Compound  Space group  Case  Theory  Lowest q = 0 optical phonon frequency ν_opt (minus sign if imaginary) [cm^-1]
K3TaSeTe3  R3m  +2.4% [1-100] uniaxial strain  HSE  42.62
Ir2CuZn  P4mm  -  LDA  116.2